Computed values

## amorphous SiO2 with 4.1 OH per nm², reaction O-H* + Ru(tmm)(CO)3 → O-Ru(CO)3(tmm·H)* (Ru(tmm)(CO)3 = tricarbonyl(trimethylenemethane)ruthenium) at a full inhibitor layer of acetic acid (bound by AcOH + OH* → C2H3O2* + H2O; 3.4 per nm²), less one molecule per cell,, 1.45 nm² cell, gas at 10 Pa
transition-state theory on r2SCAN+rVV10 results
remark: not checked against measurements; one patch of a glass that a learned potential made; the product can fall back, so it assumes a further step that takes 1 s; the slab has a lower form; with estimated vibrations
log10 of the site-normalized net reaction rate in s⁻¹ at 150 °C, with competing channels neglected: -10.8
log10 of the site-normalized net reaction rate in s⁻¹ at 250 °C, with competing channels neglected: -11.1
log10 of the site-normalized net reaction rate in s⁻¹ at 350 °C, with competing channels neglected: -11.6